Al$_{4}$CoNiRu$_{2}$ (100) surface in I4/mmm, tetragonal, 4.2 Å film; SevenNet-l3i5 (machine-learned potential); surface energy: 1.96 J m⁻²
OsSbTe in P21/c, (010) surface, 9.8 Å film; optB88-vdW (remark: doubtful: it includes the strain energy of another functional's geometry); surface energy: 1.15 J m⁻²